Calculated properties

Calculations on the (0001) surface of V16Cd8C11 (R-3m) with PET-MAD, on structures that it relaxed and DFT didn't (remark: on (0001), next to Cd) yield a dissociative adsorption barrier of gas-phase H2O (MLIP, on MLIP-relaxed structures) of 1.08 eV, a dissociation barrier of adsorbed H2O (MLIP, on MLIP-relaxed structures) of 1.43 eV, a H2O dissociation TS energy from a machine-learning potential on structures it optimized of 1.08 eV and a MLIP energy of adjacent coadsorbed H2O fragments (MLIP-relaxed structures) of -0.01 eV.
With r2SCAN, we obtain for EuSn22WO48 (Cmm2, orthorhombic) (remark: the magnetic order is undecided) a maximum atomic magnetic moment μ_max of 6.16 μ_B, a saturation magnetisation μ_0M_s of 0.00 T, an absolute DOS spin polarization at E_F of 0.00 % and an energy of the lowest non-ferromagnetic order relative to the ferromagnetic state of -1 meV per magnetic atom.
Calculations on La2N2S (C2/c, monoclinic) with r2SCAN yield a heat of formation of -1.79 eV/atom.
With r2SCAN+rVV10, we obtain for a β-copper gallium oxide(011) slab (remark: may be polar) a specific surface energy of 1.24 J/m².
With r2SCAN, we obtain for W2NiPt3 (P2_1/m, monoclinic) a density ρ of 19.31 g/cm3, an energy relative to competing phases of 9 meV/atom, a crystal binding energy relative to isolated atoms of 6.55 eV/atom and an electronic density of states at the Fermi level N(E_F) of 0.57 per eV per atom.
Calculations on Pd15Se2 (P-4m2, tetragonal) with r2SCAN yield a compression modulus of 140 GPa.
Calculations on CsRh3O6 (P4_1, tetragonal) with r2SCAN (remark: the magnetic order is undecided) yield a magnetic moment per atom of 0.12 μB/atom.
Calculations on KZr2O2N (R3m, rhombohedral) with r2SCAN yield a mean atomic volume of 13.5 Å³ per atom.
Calculations on RbSc8Cl8 (R-3m, rhombohedral) with r2SCAN+rVV10 yield a mean atomic volume of 26.6 Å³ per atom.
With r2SCAN, we obtain for a TiVAl2(112) slab (I4/mmm, tetragonal) a specific surface energy of 1.74 J/m².
With r2SCAN, we obtain for a Hg6Si2O7(11-1) slab (C2/m, monoclinic) a specific surface energy of 0.44 J/m².
Calculations on a Rb2PtGe2(010) slab (P-1, triclinic) with r2SCAN+rVV10 yield a specific surface energy of 0.32 J/m².